Ga₃Se₂S (space group P3m1)
functional: r2SCAN+D3(BJ)
bulk modulus B: 36 GPa

SiCl3 (space group R-3), at 0.5 GPa
functional: r2SCAN+D3(BJ)
median optical excitation energy: 10.17 eV

PbSnCdSe₃ (space group I4mm)
functional: r2SCAN
near-Fermi-level density of states (DOS, window half-width ≈ 0.2 eV): 0.050 states/eV per atom

PdIn₂Br₄Cl₂ (space group I4/mmm), ε_[001] = -0.5%, uniaxial
functional: HSE06
calculated E_g: 0.86 eV